Simulation summary

cadmium telluride (CdTe) (F-43m), (111) coherent twin boundary, rotation twin, electron density of 10×10²⁰ /cm³ in the conduction band; DFT (r2SCAN) (remark: not checked against measurements); fault energy per unit area: 10.9 mJ/m²
β-Si3N4 (P63/m), Ge on Si's site next to a vacancy of N, on the N site with 3 Si neighbours at a mean 1.74 Å, net spin 1 μB at charge -2 and 0 μB at charge -3, in a metastable form at charge -2; HSE06 + one-dimensional multiphonon theory (remark: it has rearranged away from the named sites; other routes probably dominate; the repulsion is overstated; such values missed their lab check badly, and real capture can be far faster); electron trapping cross-section at 300 K, direct multiphonon mechanism, trap charge -2 before capture: 1.4e-23 cm²; electron trapping cross-section at 450 K, direct multiphonon mechanism, trap charge -2 before capture: 1e-22 cm²; nonradiative electron capture coefficient at 300 K, direct multiphonon emission, for a center initially in charge state -2: 1.9e-16 cm³/s; E<sub>σ</sub> for electron capture near 300 K, initial charge state q = -2: 0.14 eV